| formula | functional | remark | valence offset (film less substrate) [eV] | conduction offset (film less substrate) [eV] | experiment |
|---|---|---|---|---|---|
| rhombohedral cadmium chloride (0001)/cubic silicon(111), coincidence cell 2 | r²SCAN+rVV10 with HSE06 band edges | - | -3.73 | 0.0120 | - |
| P-3m1 MgI2(01-11) on R-3m Sr2NI(10-11), fit 2 | r²SCAN+rVV10 with HSE06 band edges | - | -2.31 | -0.975 | - |
| hexagonal magnesium telluride (10-10)/trigonal MgAl2C2(0001) | r²SCAN+rVV10 with HSE06 band edges | - | -0.608 | -0.0207 | - |
| F-43m InP(110) on R-3c AlF3(10-14) | r²SCAN+rVV10 with HSE06 band edges | - | 6.29 | -3.07 | - |
| tetragonal tin dioxide (100)/trigonal tin disulfide (0001) | r²SCAN+rVV10 with HSE06 band edges | - | -1.57 | -0.996 | - |
| tetragonal lanthanum oxybromide (001)/tetragonal Sr4P2O(001) | r²SCAN+rVV10 with HSE06 band edges | - | -3.84 | -0.720 | - |
| cubic lithium bromide (100)/tetragonal CuBSe2(101) | r²SCAN+rVV10 with HSE06 band edges | - | -2.69 | 1.10 | - |
| F-43m AlP(110) on F-43m AgI(110) | r²SCAN+rVV10 with HSE06 band edges | - | 0.152 | 0.141 | - |
| P63mc CdBr2(0001) [4H polytype] on P-3m1 Pr2O3(0001) | r²SCAN+rVV10 with HSE06 band edges | 4f levels left out | -1.48 | -2.79 | - |
| ferroelectric orthorhombic hafnium oxide (100)/hexagonal zinc oxide (10-10) | r²SCAN+rVV10 with HSE06 band edges | - | -1.19 | 2.33 | the interface of HfO2 with ZnO: conduction band offset 2.29 eV (HfO2's edge is the higher) |
| F-43m BeTe(110) on Fd-3m Si(110), fit 3 | r²SCAN+rVV10 with HSE06 band edges | - | -0.315 | 0.953 | - |
| R-3c AlF3(01-12) on R3m InGaZnO4(11-20) | r²SCAN+rVV10 with HSE06 band edges | - | -4.06 | 3.70 | - |
| cubic barium oxide (100)/tetragonal barium molybdate (001) | r²SCAN+rVV10 with HSE06 band edges | - | 2.40 | 0.103 | - |
| orthorhombic barium chloride (001)/hexagonal cadmium sulfide (10-10) | r²SCAN+rVV10 with HSE06 band edges | - | -1.61 | 2.45 | - |
| tetragonal iron(II) fluoride (001)/cubic lead telluride (100) | r²SCAN+rVV10 with HSE06 band edges | - | -0.430 | 2.89 | - |
| tetragonal InGaP2(100) [zincblende (110)]/pyrochlore lutetium stannate (110) | r²SCAN+rVV10 with HSE06 band edges | - | 2.46 | -0.212 | - |
| cubic silver bromide (100)/tetragonal bismuth oxyiodide (001) | r²SCAN+rVV10 with HSE06 band edges | - | 1.43 | 1.36 | - |
| cubic aluminum arsenide (110)/cubic rubidium selenide (110) | r²SCAN+rVV10 with HSE06 band edges | - | 1.15 | 0.499 | - |
| double perovskite tricalcium tungstate (010)/cubic SiGe(110) | r²SCAN+rVV10 with HSE06 band edges | - | -4.16 | -0.547 | - |
| cubic sodium chloride (100)/ilmenite-type calcium stannate (10-14), coincidence cell 2 | r²SCAN+rVV10 with HSE06 band edges | - | -0.325 | 1.56 | - |
| trigonal tin disulfide (0001)/orthorhombic copper cadmium germanium sulfide (010) | r²SCAN+rVV10 with HSE06 band edges | - | -1.25 | -0.663 | - |
| cubic cadmium telluride (110)/cubic lead telluride (110), coincidence cell 2 | r²SCAN+rVV10 with HSE06 band edges | - | -0.288 | 0.618 | the interface of PbTe with CdTe: valence band offset 0.135 eV (in size, (111) face, PbTe on CdTe(111)B, photoemission), conduction band offset 1.145 eV (in size, (111) face, PbTe on CdTe(111)B, photoemission) |
| orthorhombic germanium selenide (001)/cubic HfPdSn(110) | r²SCAN+rVV10 with HSE06 band edges | - | -0.153 | 0.598 | - |
| rock-salt lithium fluoride (100)/rhombohedral Ca2AsI(10-14) | r²SCAN+rVV10 with HSE06 band edges | - | -5.92 | 3.83 | - |
| P42/mnm TiO2(110) on Pa-3 MgSe2(110), fit 2 | r²SCAN+rVV10 with HSE06 band edges | - | -1.94 | -1.23 | - |
| 4H-CdBr2(0001) [4H polytype]/rhombohedral Bi2GeTe4(0001) | r²SCAN+rVV10 with HSE06 band edges | - | -2.67 | 0.878 | - |
| cubic sodium chloride (110)/cubic gallium nitride (110) | r²SCAN+rVV10 with HSE06 band edges | - | -2.63 | 1.05 | - |
| P63/mmc WS2(0001) on Pmc21 AlInN2(010) [wurtzite (10-10)] | r²SCAN+rVV10 with HSE06 band edges | - | 0.232 | -0.779 | - |
| cubic zinc selenide (111)A/rhombohedral indium monoselenide (0001) | r²SCAN+rVV10 with HSE06 band edges | - | 0.649 | 1.87 | - |
| Fm-3m BaO(100) on Fm-3m CaS(100), fit 2 | r²SCAN+rVV10 with HSE06 band edges | - | 0.168 | -0.000613 | - |
| Fm-3m Li2O(111) on P-3m1 SrMg2As2(0001) | r²SCAN+rVV10 with HSE06 band edges | - | -2.76 | 2.05 | - |
| titanium dioxide (101) (I41/amd)/cubic lanthanum aluminate (110) | r²SCAN+rVV10 with HSE06 band edges | - | -0.221 | -1.50 | - |